Computed values

- MnFePdNi5 [P4/mmm, #123], biaxially strained by -1.5% in the (001) plane: PBEsol relative change in the (001) interplanar spacing 1.718 %
- manganese(II) sulfide (MnS) [I-4m2, #119], biaxially strained by -1% in the (001) plane: PBE relative change in the (001) interplanar spacing 1.351 %
- ReMoO6 [P4/mmm, #123], biaxially strained by -1% in the (001) plane: PBEsol relative change in the (001) interplanar spacing 0.169 %
- chalcopyrite magnesium silicon nitride [I-42d, #122], biaxially strained by +1.5% in the (001) plane: PBE relative change in the (001) interplanar spacing -2.308 %
- BaPbSn2O6 [I-42m, #121], biaxially strained by -1.5% in the (001) plane: PBE relative change in the (001) interplanar spacing 1.287 %
- ZrPbS [P4/nmm, #129], biaxially strained by -1.5% in the (001) plane: PBEsol relative change in the (001) interplanar spacing 0.690 %
- IrCo2Cu2Al10 [P4mm, #99], biaxially strained by +3% in the (001) plane: PBEsol (remark: doubtful) relative change in the (001) interplanar spacing -1.543 %
- zinc silicate phase II, biaxially strained by -0.75% in the (001) plane: r2SCAN relative change in the (001) interplanar spacing 1.067 %
- BaSrZr2O6 [P4/mmm, #123], biaxially strained by +1.5% in the (001) plane: PBEsol relative change in the (001) interplanar spacing -0.674 %
- ordered Mg0.5Hg0.5S [P-4m2, #115], biaxially strained by -1.2% in the (001) plane: PBEsol relative change in the (001) interplanar spacing 1.889 %
- VNbCN [P4/mmm, #123], biaxially strained by -1.2% in the (001) plane: PBEsol relative change in the (001) interplanar spacing 0.486 %
- BFN (Ba2FeNbO6) [P4/mmm, #123], biaxially strained by +2.4% in the (001) plane: PBEsol relative change in the (001) interplanar spacing -2.277 %